DFT results

| formula | space group | method | calculated band gap Eg [eV] |
|---|---|---|---|
| ordered Cs₀.₅Na₀.₅MgAs₀.₇₅P₀.₂₅ | I4mm | HSE12s | 1.4 |